{"formula": "TiSi", "case": "(010) film, about 8 Å thick", "xc": "DFT (LDA)", "average DOS within approximately ±0.2 eV of the Fermi level [states/eV per atom]": 0.868}
{"formula": "NbW intermetallic", "case": "slab model of the (111) surface, t ≈ 7 Å, outermost Nb atoms replaced with Ta", "xc": "DFT-r2SCAN", "average DOS within approximately ±0.2 eV of the Fermi level [states/eV per atom]": 1.178}
{"formula": "(110)-oriented tetragonal ordered MgZr0.5Ti0.5 surface", "sg": "#99", "case": "4.2 Å thick layer", "xc": "DFT-r2SCAN", "average DOS within approximately ±0.2 eV of the Fermi level [states/eV per atom]": 1.135}
{"formula": "FePt2 intermetallic", "case": "slab model of the (10-10) surface, t ≈ 13 Å, outermost Fe atoms replaced with Ru", "xc": "DFT-r2SCAN", "average DOS within approximately ±0.2 eV of the Fermi level [states/eV per atom]": 0.726, "electron spin polarization in an energy window around EF [%]": -29.17, "largest atomic spin magnetic moment [Bohr magnetons]": 3.433}
{"formula": "LuAgSn intermetallic", "case": "slab model of the (10-10) surface, ~8 Å thick", "xc": "DFT-PBEsol", "average DOS within approximately ±0.2 eV of the Fermi level [states/eV per atom]": 0.672}
{"formula": "orthorhombic TiTa intermetallic", "sg": "#65", "case": "(100) surface, 6.9 Å thick layer", "xc": "HSE12", "remark": "doubtful: the cells may differ in a second way, such as a distortion that only some of them made, so their differences needn't come from the stated change", "average DOS within approximately ±0.2 eV of the Fermi level [states/eV per atom]": 1.049}
{"formula": "tetragonal Zr8Cu intermetallic", "sg": "#139", "xc": "DFT (LDA)", "average DOS within approximately ±0.2 eV of the Fermi level [states/eV per atom]": 1.333}
{"formula": "calcium tin selenide (CaSn4Se6)", "case": "slab model of the (100) surface, thickness ≈ 9 Å, indices referred to the ordered cell", "xc": "DFT-PBEsol", "average DOS within approximately ±0.2 eV of the Fermi level [states/eV per atom]": 0.426}
{"formula": "tetragonal scandium titanium platinum nitride (ScTi2PtN)", "sg": "#140", "case": "(100) surface, 11.4 Å thick layer", "xc": "r²SCAN+SOC", "average DOS within approximately ±0.2 eV of the Fermi level [states/eV per atom]": 0.523}
{"formula": "SrCu2As2", "case": "(100) film, about 11 Å thick (on the ordered crystal's own axes)", "xc": "DFT (LDA)", "average DOS within approximately ±0.2 eV of the Fermi level [states/eV per atom]": 0.326}
{"formula": "AgCu", "sg": "P4/nmm", "case": "(100) surface, 4.3 Å film", "xc": "r²SCAN+SOC", "average DOS within approximately ±0.2 eV of the Fermi level [states/eV per atom]": 0.251}
{"formula": "orthorhombic Ag2In3Bi intermetallic", "sg": "#42", "xc": "DFT-PBEsol", "average DOS within approximately ±0.2 eV of the Fermi level [states/eV per atom]": 0.430}